Calculated properties

According to EAM (force field), Ag3Al (C2/c) has a volume of 17 Å³ per atom.